First-principles data

LiCdInO3 (space group C2/m) by HSE06 => calculated band gap 2.5 eV
LiPbF3 (space group R3m) by r2SCAN => calculated band gap 4.8 eV
AlPBr4Cl4 (space group P-4m2) by r2SCAN => calculated band gap 2.2 eV
Pb3GeBr8 (space group R-3m, rhombohedral) by HSE06 => calculated band gap 2.8 eV
BaSrHf2O6 (space group Cmcm, orthorhombic) by GW (G0W0@r2SCAN) => calculated band gap 6.0 eV
NaTiO(BO3) (space group P-6c2, hexagonal) by r2SCAN => calculated band gap 3.4 eV
InAl3Sb4 (space group I-42m) by HSE06 => calculated band gap 1.6 eV
SrHg2Ga2 (space group I4/mmm) by PBEsol => calculated band gap 0.0 eV
In6Te2Se7 (space group P31m) by PBE => calculated band gap 0.1 eV
KAuO2 (potassium aurate(III)) (space group Cmcm, orthorhombic) by HSE06 => calculated band gap 3.3 eV
GePBr7 (space group R3m, rhombohedral) by DD-r2SCANH with spin-orbit coupling => calculated band gap 4.3 eV
RaZn2 (space group P6/mmm) by r2SCAN => calculated band gap 0.0 eV
BaPtHgIn2 (space group I4mm, tetragonal) by r2SCAN+rVV10 => calculated band gap 0.0 eV
CsAc2CuSe3S (space group Cmcm, orthorhombic) by HSE06 => calculated band gap 2.1 eV
Lu2BiSbO6 (space group R3, rhombohedral) by HSE06 => calculated band gap 4.3 eV
MgAl3Te4I (space group P-3m1, trigonal) by HSE06 => calculated band gap 1.2 eV